Simulation summary

Calculations on ordered Mg0.5Cd0.5SnO3 in R3 with MS1 yield a CBM effective mass of 0.24 m_e. Calculations on C2H6Zn in P2_1/c with r2SCAN+D4 yield a CBM effective mass of 1.06 m_e. Calculations on ZnCa2O3 in Immm with TM yield a CBM effective mass of 0.34 m_e. With LMBJ, we obtain for HgZnSe2 in Pmc21 a CBM effective mass of 0.12 m_e. With LDA, we obtain for CoRb3H6 in Fm-3m a CBM effective mass of 0.65 m_e. With PBEsol+D3(BJ), we obtain for NaK5P2 in P3m1 a CBM effective mass of 0.13 m_e. With r2SCAN+D4, we obtain for C5H10N10S2 in P-1 a CBM effective mass of 2.86 m_e. With r2SCAN, we obtain for BaLi4Sb2 in R-3m a CBM effective mass of 0.41 m_e. With r2SCAN, we obtain for RuCaO4 in I4_1/amd (-2% equibiaxial strain in (001)) a CBM effective mass of 4.96 m_e. Calculations on cubic calcium metasilicate perovskite in Pm-3m with LDA (VWN) yield a CBM effective mass of 0.39 m_e. Calculations on Al3Ga4P6As in R3m ((10-10)-plane biaxial strain: +1%, cell clamped out of plane) with PBEsol (remark: doubtful) yield a CBM effective mass of 0.37 m_e. Calculations on YScGaN3 in Imm2 with LDA yield a CBM effective mass of 0.35 m_e. Calculations on Cd3BeSe4 in R3m with BEEF-vdW yield a CBM effective mass of 0.09 m_e. Calculations on Ga6PAs5 in C2 ([100] axis strained uniaxially by +3%) with PBEsol yield a CBM effective mass of 0.03 m_e. Calculations on C14H12N2O4 in P-1 (at 3 GPa) with rVV10 (remark: doubtful) yield a CBM effective mass of 3.96 m_e. With EV93, we obtain for In4ZnAs4S in R3m a CBM effective mass of 0.04 m_e.